At the DFT-HSE06 level, Be on Ga's site next to a vacancy of Ga in β-Ga2O3 (space group C2/m) (remark: Be_Ga–v_Ga can rearrange into a lower defect; v_Ga can rearrange into a lower defect) shows a binding energy of the complex ((Be(Ga)–V(Ga))^2- formed from Be(Ga)^1- + V(Ga)^1-, isolated defects minus complex) of -0.09 eV. According to DFT-r2SCAN, a calcium-for-yttrium substitution adjacent to a vacancy on the yttrium sublattice in bixbyite yttrium oxide (remark: the host may rearrange around Ca_Y–v_Y(0); the host may rearrange around v_Y(+1)) has a binding energy of the complex ((Ca(Y)–V(Y))^0 formed from Ca(Y)^1- + V(Y)^1+, isolated defects minus complex) of 0.35 eV. According to DFT-HSE06, a magnesium-for-hafnium substitution adjacent to a silicon-for-hafnium substitution in m-hafnium oxide (remark: some electrons of Mg_Hf–Si_Hf(-3) may be the host's own) has a binding energy of the complex ((Mg(Hf)–Si(Hf))^3- formed from Mg(Hf)^2- + Si(Hf)^1-, isolated defects minus complex) of 0.28 eV. According to DFT-r2SCAN, a carbon-for-phosphorus substitution adjacent to a selenium-for-phosphorus substitution in zinc-blende indium phosphide (space group #216) has a binding energy of the complex ((C(P)–Se(P))^0 formed from C(P)^1- + Se(P)^1+, isolated defects minus complex) of 0.32 eV.